First-principles data

PET-OMat-S (machine-learned potential) run on LaPd4Ge2 (P42/mnm), (001) surface plane, 9.8 Å film finished: surface energy = 1.22 J/m²
HISS run on Mg2PdSn2 (I41/amd), (001) surface, 19.6 Å film (remark: doubtful: it includes the strain energy of another functional's geometry) finished: surface energy = 0.85 J/m²
GGA-PBEsol run on FeCo2 (C2/m), (001) surface plane, 7.9 Å film finished: surface energy = 3.03 J/m²
rev-vdW-DF2 run on LaRhGe (I41md), (110) surface plane, 6.1 Å film (remark: doubtful: it includes the strain energy of another functional's geometry) finished: surface energy = 1.15 J/m²